CrRbGeO4 (P63) / PBE+U / formation energy: -2.05 eV/atom
Pb3ZrHf2O9 (Amm2) / GGA-PBEsol / calculated band gap: 2.59 eV
Ge4SSe7 (C2) / r²SCAN+D3(BJ) (remark: doubtful: it includes the strain energy of another functional's geometry) / formation energy: -0.32 eV/atom
BiPtMn (P42/mmc) / GGA-PBEsol / formation energy: 0.07 eV/atom
Au6CSi2 (P-62m), P = 4 GPa / GGA-PBEsol / density of states within about 0.2 eV of the Fermi level: 0.383 states/eV per atom
PbK2ClF6 (Fm-3m), P = 1 GPa / r²SCAN / volume: 20.4 Å³/atom
NbTaK2O6 (R3m) / RPBE / mean electron effective mass: 0.79 m_e
W2S3Se (Pm) / GFN1-xTB (tight binding) / calculated smallest direct gap: 1.964 eV
Al2GaInSb4 (Pmm2) / PET-OMAD-S (machine-learned potential) / bulk modulus: 48 GPa
Ga3In2N5 (R3m) / GFN1-xTB (tight binding) / volume: 14.5 Å³/atom
Mn3LaSi2 (P6/mmm) / SevenNet-l3i5 (machine-learned potential) / bulk modulus: 101 GPa
NiPtSe2 (R3m), in the PtNiTe2 lattice / PBE+D3(BJ) / density of states within about 0.2 eV of the Fermi level: 0.659 states/eV per atom / mean Fermi velocity: 4.365 10⁵ m/s